Simulation summary

## TiNiIr$_{2}$ (space group P4/mmm)
DFT (r2SCAN) results
heat of formation: -0.69 eV/atom